DFT results

crystal; space group; system; theory; remark; result
ordered TiSi0.5Ge0.5; P-6m2, no. 187; -; DFT (PBEsol); doubtful; DOS near EF (about ±0.2 eV) 0.450 states/eV per atom
B1 tin carbide; -; (001) facet, thickness t = 9.5 Å; DFT (PBEsol); doubtful; DOS near EF (about ±0.2 eV) 0.423 states/eV per atom
ZrSnSe4; P2/m, no. 10; -; PBE+D3(BJ); -; DOS near EF (about ±0.2 eV) 0.236 states/eV per atom
MnP-type IrSi; Pnma; (100) surface, 13.9 Å film; DFT (PBE); -; DOS near EF (about ±0.2 eV) 0.582 states/eV per atom
sulfur (S); Pm-3m, no. 221; (11-20) facet, thickness t = 16.0 Å; PBEsol+D3(BJ); -; DOS near EF (about ±0.2 eV) 0.473 states/eV per atom
TmZn; Pm-3m; (110) surface, 4.9 Å film; WC; -; "DOS near EF (about ±0.2 eV) 5.751 states/eV per atom; spin polarization ratio near the Fermi energy -86.71 %; maximum spin magnetic moment on a single atom 1.190 μ_B"
moncheite (platinum ditelluride); -; -; DFT (PBEsol); -; DOS near EF (about ±0.2 eV) 0.431 states/eV per atom
TiPtSe2Te2; Cm, no. 8; nanosheet, 1 monolayer; DFT-LDA; -; DOS near EF (about ±0.2 eV) 0.210 states/eV per atom
MnFeP2S6; C2, no. 5; nanosheet, N = 2 layers; r2SCAN+rVV10; -; "DOS near EF (about ±0.2 eV) 0.429 states/eV per atom; spin polarization ratio near the Fermi energy -80.69 %; maximum spin magnetic moment on a single atom 4.326 μ_B"
eta-AuSn4; Ccce, no. 68; -; r2SCAN+rVV10; -; DOS near EF (about ±0.2 eV) 0.403 states/eV per atom
HfTa2Si6; C222, no. 21; (001) facet, thickness t = 19.9 Å; DFT (PBEsol); -; DOS near EF (about ±0.2 eV) 0.420 states/eV per atom
AuCuSn2; Pnnm; (001) surface, 6.5 Å film; DFT (PBEsol); -; DOS near EF (about ±0.2 eV) 0.706 states/eV per atom
AlPb; C2/m, no. 12; (100) facet, thickness t = 15.8 Å; BLYP; -; DOS near EF (about ±0.2 eV) 0.480 states/eV per atom
CoPdSi2; P21; -; revPBE; -; DOS near EF (about ±0.2 eV) 0.423 states/eV per atom
dinickel boride (Ni2B); I4/mcm, no. 140; (101) facet, thickness t = 8.1 Å; DFT (PBE); -; DOS near EF (about ±0.2 eV) 0.628 states/eV per atom
W2Cr5; C2/m; (110) surface, 4.0 Å film; DFT (PBEsol); doubtful; DOS near EF (about ±0.2 eV) 1.153 states/eV per atom
TiCoCuAl; P4mm, no. 99; (110) facet, thickness t = 7.9 Å; DFT (PBEsol); -; DOS near EF (about ±0.2 eV) 0.722 states/eV per atom
WMo2Ni2; C2/m, no. 12; (100) facet, thickness t = 4.0 Å; DFT (PBE); -; DOS near EF (about ±0.2 eV) 1.120 states/eV per atom
BaSrRh4Ge4; C2/m, no. 12; (010) facet, thickness t = 4.2 Å; DFT (PBE); -; DOS near EF (about ±0.2 eV) 0.683 states/eV per atom
FeNiB2; Pmn21; (010) surface, 10.2 Å film; BLYP; -; DOS near EF (about ±0.2 eV) 0.912 states/eV per atom
rhenium monosilicide (ReSi); P213, no. 198; -; r2SCAN+rVV10; -; DOS near EF (about ±0.2 eV) 0.614 states/eV per atom
Ti2ZnSn; Pmmm, no. 47; (110) facet, thickness t = 9.5 Å; DFT (PBEsol); -; DOS near EF (about ±0.2 eV) 1.085 states/eV per atom
Co2ZrSi2; I4/mmm, no. 139; (100) facet, thickness t = 3.7 Å; DFT (PBEsol); -; DOS near EF (about ±0.2 eV) 0.922 states/eV per atom
AlCu; Pmmn, no. 59; (001) facet, thickness t = 15.5 Å; DFT (PBE); -; DOS near EF (about ±0.2 eV) 0.357 states/eV per atom